Calculated properties

Task: estimate the PBEsol result for W3GaC (Pm-3m).
Answer: isotropically averaged Drude plasma energy 5.048 eV, ρ_0λ averaged over transport directions 10.57 10⁻¹⁶ Ω m², ν_H 0.320, longitudinal sound speed in the polycrystalline material 5.358 km/s, shear sound speed (polycrystalline) 2.757 km/s and Debye temperature (elastic) 381.7 K

Task: estimate the PBE result for L12 Al3Lu.
Answer: isotropically averaged Drude plasma energy 6.050 eV, ρ_0λ averaged over transport directions 12.52 10⁻¹⁶ Ω m², ν_H 0.186, longitudinal sound speed in the polycrystalline material 5.335 km/s, shear sound speed (polycrystalline) 3.314 km/s and Debye temperature (elastic) 411.9 K

Q: What does PBEsol give for trigonal Cu3NiPt (P3m1, No. 156)?
A: The isotropically averaged Drude plasma energy is 3.888 eV, the intraband plasma frequency ω_p (E ∥ ab) is 3.150 eV, the Drude plasma energy ħω_p along the c axis is 5.052 eV, the ρ_0λ averaged over transport directions is 13.10 10⁻¹⁶ Ω m², the product of resistivity and electron mean free path in the ab plane is 16.30 10⁻¹⁶ Ω m² and the c-axis resistivity–mean free path product is 9.409 10⁻¹⁶ Ω m².

Task: estimate the PBEsol result for monoclinic Nb2VCN2 (C2, No. 5) (on the lattice of TaNb2CN2) (remark: doubtful).
Answer: isotropically averaged Drude plasma energy 3.589 eV

Task: estimate the PBEsol result for Ca (Im-3m) (remark: doubtful).
Answer: isotropically averaged Drude plasma energy 3.174 eV

Task: estimate the PBEsol result for antiperovskite Sc3InB (Pm-3m).
Answer: isotropically averaged Drude plasma energy 2.601 eV, ρ_0λ averaged over transport directions 17.30 10⁻¹⁶ Ω m², ν_H 0.219, longitudinal sound speed in the polycrystalline material 6.048 km/s, shear sound speed (polycrystalline) 3.628 km/s and Debye temperature (elastic) 440.6 K

Task: estimate the PBEsol result for tetragonal AlCuPt2 (I-4m2, No. 119) (remark: doubtful).
Answer: isotropically averaged Drude plasma energy 5.763 eV and intraband plasma frequency ω_p (E ∥ ab) 4.834 eV

Task: estimate the PBE result for cubic Al3Rh (Pm-3m, No. 221).
Answer: isotropically averaged Drude plasma energy 5.615 eV, ρ_0λ averaged over transport directions 12.46 10⁻¹⁶ Ω m², ν_H 0.351, longitudinal sound speed in the polycrystalline material 6.142 km/s, shear sound speed (polycrystalline) 2.942 km/s and Debye temperature (elastic) 403.5 K

Task: estimate the PBEsol result for rhombohedral TiW3 (R-3m, No. 166) (remark: doubtful).
Answer: isotropically averaged Drude plasma energy 6.765 eV and Drude plasma energy ħω_p along the c axis 7.296 eV

Q: What does PBE give for hexagonal VTa2N3 (P-62m, No. 189)?
A: The isotropically averaged Drude plasma energy is 2.848 eV, the intraband plasma frequency ω_p (E ∥ ab) is 2.816 eV, the Drude plasma energy ħω_p along the c axis is 2.910 eV, the ρ_0λ averaged over transport directions is 26.45 10⁻¹⁶ Ω m², the product of resistivity and electron mean free path in the ab plane is 27.17 10⁻¹⁶ Ω m² and the c-axis resistivity–mean free path product is 25.12 10⁻¹⁶ Ω m².

Q: What does PBE give for tetragonal Al2CuPtRu2 (P4/mmm, No. 123)?
A: The isotropically averaged Drude plasma energy is 4.726 eV, the intraband plasma frequency ω_p (E ∥ ab) is 5.098 eV, the ρ_0λ averaged over transport directions is 8.613 10⁻¹⁶ Ω m² and the product of resistivity and electron mean free path in the ab plane is 7.014 10⁻¹⁶ Ω m².